First-principles data

HISS predicts that SrCaP [P2/m, No. 10] (remark: doubtful: it includes the strain energy of another functional's geometry) has an energy of mixing from Sr2P and Ca2P in the R-3m structure of 1.704 meV/atom.
HISS gives ordered Sr₀.₅Ca₁.₅P [R3̄m, No. 166] (remark: doubtful: it includes the strain energy of another functional's geometry) an energy of mixing from Sr2P and Ca2P in the R-3m structure of 1.579 meV/atom.